DFT results

r2SCAN predicts that Mo$_{3}$V$_{3}$W$_{2}$ in Immm has a free-carrier plasma energy without interband screening of 6.83 eV, a minimum unscreened plasma energy over polarizations of 6.02 eV, a lowest bulk plasmon energy of 11.39 eV, a plasmonic figure of merit −ε′/ε″ at 633 nm of 0.05, a solar absorptance at zero transmittance of 34 % and a visible light transmittance of a 10 nm film of 16 %.

r2SCAN+U shifted to the HSE06 gap predicts that FeO$_{7}$P$_{2}$Pb in P2$_{1}$/c has a threshold energy for direct absorption of 1 per micrometer of 4.47 eV, a calculated E$_{onset}$ − E$_{g}$ of 0.38 eV, a threshold energy for direct absorption of 10 per micrometer of 6.15 eV, an α at 589 nm (direct transitions only) of 0.00 per μm and a maximum theoretical PV efficiency for a 0.5-micrometer-thick absorber (direct absorption only) of 0.0 %.

r2SCAN gives B$_{3}$Mo$_{3}$Ni in Cmcm an imaginary part of the dielectric constant due to interband transitions at 3 eV of 17 and an imaginary part of the dielectric constant due to interband transitions at 5 eV of 14.

r2SCAN predicts that roterbärite (BiCuPdSe$_{3}$) has an effective hole mass along the crystallographic c axis of 0.94 m₀, a hole effective mass along b of 1.0 m₀ and a m*$_{h}$,a of 1.0 m₀.

r2SCAN gives LaNiSb in F-43m an energy above the convex hull of 88 meV/atom, a cohesion energy of 4.64 eV atom⁻¹, a density ρ of 7.37 g/cm^3 and a ΔE$_{f}$ with SOC of -0.935 eV atom⁻¹.

r2SCAN predicts that Ti3MoPd2 in Cmmm has an optical dielectric constant (real part, 633 nm) of 4.8 and an ε″(633 nm) of 27.

r2SCAN predicts that GaPd$_{6}$Sn in P4/mmm has an avg. Bader charge (Pd) of -0.26 e, an avg. Bader charge (Ga) of 0.68 e and an avg. Bader charge (Sn) of 0.89 e.

r2SCAN gives CoGa$_{2}$La in Cmmm a minimum Co–Ga interatomic distance of 2.43 Å and a minimum La–Ga interatomic distance of 3.21 Å.